At the r2SCAN meta-GGA level, rhombohedral Ba3LaZnWReO12 in R3m, no. 160 shows a density-of-states mass of conduction electrons of 7.2 m₀, a CB effective density of states at room temperature of 4.8e+20 cm^-3, an E_CB2 − E_CB1 of 0.25 eV, a hole effective mass mh* of 4.8 m₀, a hole DOS effective mass of 14 m₀ and an effective density of states at the valence band edge at room temperature of 1.3e+21 cm^-3.
According to r2SCAN meta-GGA, tetragonal V4Mn5Al in P4/mmm, no. 123 has an average interband dielectric loss factor ε″ over the 800–2500 nm band of 24.
At the r2SCAN meta-GGA level, Mg2Cu9In in R-3m shows an absorption cross section per unit volume of a small sphere in water from 400 to 700 nm of 22 μm²/μm³ and an absorption cross section per unit volume of a small sphere in water from 700 to 1350 nm of 1.5 μm²/μm³.
According to r2SCAN meta-GGA, rhombohedral CuMnTeS in R3m, no. 160 has a magnitude of the spin contribution to the manganese magnetic moment in the presence of SOC of 4.10 μB.
According to r2SCAN meta-GGA, trigonal ordered Cs0.5RbK0.5TeO3 in P321, no. 150 has a ΔE_hull of 11 meV/atom, a cohesion energy of 3.67 eV per atom, a ρ of 4.06 g/cm^3 and a formation energy E_f calculated with spin–orbit coupling (SOC) of -1.606 eV per atom.
At the r²SCAN shifted to the HSE06 gap level, SrN in C2/m shows a refractive index extrapolated to infinite wavelength of 2.77, an ε∞ of 7.66, a RI at 589 nm of 2.49, a long-wavelength birefringence of 0.393, a 589 nm birefringence of 0.907 and a lowest photon energy with direct absorption coefficient α_dir ≥ 1 μm⁻¹ of 1.13 eV.
According to r2SCAN meta-GGA, cubic ordered Cd0.75Zn0.25F2 in Pm-3m, no. 221 has a mean Bader atomic volume of cadmium of 13.4 Å^3, a mean Bader atomic volume of zinc of 9.2 Å^3 and a mean Bader atomic volume of fluorine of 12.3 Å^3.
At the r2SCAN meta-GGA level, SrRhAlSi2 in I-4m2 shows an enthalpy of formation of -0.66 eV per atom.